Simulation summary

* cubic HfO2 (Fm-3m): DFT-LDA hole mass (harmonic mean over directions) 0.715 m_e
* YSb3Te6 (R3m): r²SCAN+rVV10 hole mass (harmonic mean over directions) 0.088 m_e
* In2Ga3AlN6 (Cm): GGA-PBEsol hole mass (harmonic mean over directions) 0.349 m_e
* Cu2GaAlS4 (I-4), under biaxial strain of +1.5% in the (001) plane: vdW-DF2 hole mass (harmonic mean over directions) 0.550 m_e, energy relative to the unstrained cell 2.348 meV/atom, mean in-plane stress, positive in tension 1.190 GPa
* SrPbTi2O6 (I4mm): rev-vdW-DF2 (remark: doubtful) hole mass (harmonic mean over directions) 1.005 m_e
* TlGaTi2S6 (Pmm2), -1.6% biaxial strain in the (001) plane: GGA-PBEsol hole mass (harmonic mean over directions) 0.687 m_e
* CdZnSi2O6 (R3), +3% [1-100] uniaxial strain: GGA-PBE (remark: doubtful) hole mass (harmonic mean over directions) 2.109 m_e
* hexagonal InGaO3 (P63/mmc): GGA-PBE hole mass (harmonic mean over directions) 1.570 m_e
* RbAu (Pm-3m): GGA-PBE hole mass (harmonic mean over directions) 0.210 m_e
* NaZnCO3F (P-6m2), P = 6 GPa: vdW-DF-cx (remark: doubtful) hole mass (harmonic mean over directions) 2.496 m_e
* HfZrO4 (P-4m2), at 2 GPa: GGA-PBE (remark: doubtful) hole mass (harmonic mean over directions) 1.596 m_e
* Sr4As2O (I4/mmm): GGA-PBEsol hole mass (harmonic mean over directions) 0.344 m_e
* Rb2PbSnF6 (P4/mmm), same cell size and shape as Cs2PbSnF6: GGA-PBEsol hole mass (harmonic mean over directions) 0.277 m_e
* WMoSTe3 (Imm2): rev-vdW-DF2 hole mass (harmonic mean over directions) 0.632 m_e
* SrZrO2Br2 (P4mm): PBE+D3(BJ) (remark: doubtful) hole mass (harmonic mean over directions) 1.625 m_e
* ordered Mg0.2Zn0.8O (R3m), under biaxial strain of -0.5% in the (0001) plane: GGA-PBEsol hole mass (harmonic mean over directions) 0.552 m_e, energy relative to the unstrained cell 0.440 meV/atom, mean in-plane stress, positive in tension -1.250 GPa